Computed values

Within r2SCAN, PtGaAl (space group F-43m) is found to have a bulk modulus of 141 GPa. Within r2SCAN, KNaPb4Bi2Se4S4 (space group P2/m) is found to have a bulk modulus of 41 GPa.